Computed values

orthorhombic Ag2 La1 (Imma), relaxed using the r2SCAN functional, a the shortest axis and c the longest
functional: r2SCAN + spin-orbit coupling + Boltzmann transport with a constant relaxation time
remark: the same calculation in r2SCAN missed its lab check on Hall coefficients for a constant mean free path; a component's sign depends on the scattering that is assumed
ordinary Hall coefficient R0 at 295 K in a weak field parallel to a (negative for electron-like carriers): -2.53 ×10⁻¹⁰ m³/C
low-field ordinary Hall constant at 295 K for a field applied along the b direction (positive if hole-like): -0.334 ×10⁻¹⁰ m³/C
295 K low-field ordinary Hall coefficient (B along c, electrons negative, holes positive): 0.361 ×10⁻¹⁰ m³/C
ordinary Hall coefficient R0 in the weak-field limit at 295 K, averaged over directions (negative for electron-like carriers): -0.834 ×10⁻¹⁰ m³/C

orthorhombic Ni2 Sn1 Y2 (Immm), relaxed using the r2SCAN functional, a the shortest axis and c the longest
functional: r2SCAN + spin-orbit coupling + Boltzmann transport with a constant mean free path
remark: the same calculation in r2SCAN missed its lab check; a component's sign depends on the scattering that is assumed
ordinary Hall coefficient R0 at 295 K in a weak field parallel to a (negative for electron-like carriers): -2.31 ×10⁻¹⁰ m³/C
low-field ordinary Hall constant at 295 K for a field applied along the b direction (positive if hole-like): -3.78 ×10⁻¹⁰ m³/C
295 K low-field ordinary Hall coefficient (B along c, electrons negative, holes positive): 0.878 ×10⁻¹⁰ m³/C
ordinary Hall coefficient R0 in the weak-field limit at 295 K, averaged over directions (negative for electron-like carriers): -1.74 ×10⁻¹⁰ m³/C